Calculated properties

crystal	system	functional	remark	result
low-density non-crystalline SiO2	one Xe atom, at the transition state in the bottleneck of one simulation cell, within a ring of 9 Si and 9 O, centered 2.69 Å from the nearest atom of the unperturbed glass, shortest contact Xe···O 3.06 Å	r2SCAN+rVV10	the glass is a bond-switching model; the top is approximate, as no saddle converged	xenon partial charge from Bader analysis 0.05 e; maximum displacement d_max of any glass atom 0.38 Å; glass strain energy 0.21 eV
amorphous SiOCN (hydrogen content 11 at.%, cell composition Si40O40N18C10H14)	one Xe atom, at one cell's bottleneck, in a ring of 8 Si, 1 C, 2 N and 5 O atoms, centred 2.14 Å from the nearest atom of the undisturbed glass, closest contact Xe to H 2.49 Å, at the transition state	r2SCAN+rVV10	the glass is a bond-switching model	xenon partial charge from Bader analysis 0.05 e; maximum displacement d_max of any glass atom 0.40 Å; glass strain energy 0.54 eV
a-SiN:H with 20 at.% H (Si44N62H26 model)	one Xe atom, at the transition state in one cell's bottleneck window, ringed by 6 silicon, 5 nitrogen and 1 hydrogen atoms, centered 0.79 Å from the nearest atom of the unperturbed matrix, closest approach 2.36 Å between xenon and hydrogen	r2SCAN+rVV10	the glass is a bond-switching model; bonds of the glass change	xenon partial charge from Bader analysis 0.02 e; maximum displacement d_max of any glass atom 1.67 Å; glass strain energy 3.57 eV
B- and P-doped silica glass with B:P:Si = 3:2:14 (simulated as Si28B6P4O75)	one Xe atom, TS structure at the bottleneck window of one cell, a ring made up of 7 Si, 1 B, 3 P and 11 O, centered 2.22 Å from the nearest atom of the guest-free glass, shortest contact r(Xe···O) = 2.84 Å	r2SCAN+rVV10	the glass is a bond-switching model	xenon partial charge from Bader analysis 0.06 e; maximum displacement d_max of any glass atom 0.92 Å; glass strain energy 1.01 eV
Si(100)-(2×1):H with H–Si–Si–H dimers	Xe atom (no bond to the surface) of reacted XeF2 (split into Xe (with no bond to the surface) and 2 × F (on Si)), θ = 0.85 nm⁻²	r2SCAN on r2SCAN+rVV10 geometries	other products may be lower	ground-state Bader charge of Xe 0.01 e; Xe Bader charge (core-hole state, incl. hole charge) 0.97 e; ΔN_Bader of the adsorbate (core-hole state minus ground state, overestimates charge transfer) 0.06
amorphous Si4O5N2	one Xe atom, at one cell's bottleneck, in a ring of 6 Si, 3 N and 3 O atoms, centred 1.94 Å from the nearest atom of the undisturbed glass, closest contact Xe to Si 2.79 Å, at the transition state	r2SCAN+rVV10	a learned potential made the glass	xenon partial charge from Bader analysis 0.04 e; maximum displacement d_max of any glass atom 0.89 Å; glass strain energy 1.38 eV